First-principles data

Crystal	System	Functional	Mean Zr bond length inside a domain [Å]	Mean bond distance around Zr atoms at the domain wall [Å]	Average bond distance around Zr in the transition state of domain-wall migration [Å]
180° domain wall on the (100) plane of Pca2_1 ZrO2	with the tetragonal pattern kept and the polar layers in register	r2SCAN+rVV10	2.160	2.157	2.167